| crystal | symmetry | theory | distance to the next valence band [eV] |
|---|---|---|---|
| tetragonal Bi1 Ca4 S1 Sb1 | I4mm | r2SCAN+rVV10 | 0.15 |
| rhombohedral Cl6 Li2 Se1 | R$\bar{3}$ | r2SCAN+rVV10 | 0.34 |
| monoclinic Ag1 Cu2 Fr1 Se2 | C2/m | r2SCAN+rVV10 | 0.10 |
| monoclinic Ge2 O7 Sc1 Sm1 | C2 | r²SCAN | 0.14 |
| orthorhombic C$_4$H$_9$Br$_2$NO$_2$ | P2$_1$2$_1$2$_1$ | r2SCAN+rVV10 | 0.00 |
| Y2Ge2O7 | P43212 | r²SCAN | 0.00 |
| monoclinic As1 Cs2 Na1 O4 | P2$_1$/m | r²SCAN | 0.00 |
| double perovskite LiSr$_2$ReO$_6$ | Fm$\bar{3}$m | r²SCAN | 0.00 |
| monoclinic As2 O1 Sr4 | P2$_1$/m | r2SCAN+rVV10 | 0.35 |
| orthorhombic Be1 Br1 I1 | Ima2 | r2SCAN+rVV10 | 0.18 |
| tetragonal As1 H1 Mg1 Sr1 | P4/nmm | r²SCAN | 0.04 |
| RbScGa2Cl6 | R3 | r2SCAN+rVV10 | 0.74 |